PBE0 predicts that AsBiF10 (space group P4/m, no. 83) (remark: doubtful: it includes the strain energy of another functional's geometry) has an alloy formation enthalpy from the I4/m parent compounds BiF5 and AsF5 of 36.84 meV atom⁻¹.